First-principles data

Compound  Case  Method  Remark  Calculated VBM–CBM gap [eV]
RP-type layered perovskite Ba₂TiO₄  (001) film at +2% biaxial strain, space group Cmcm  HSE06 on r²SCAN+rVV10 geometries  not checked against measurements  3.91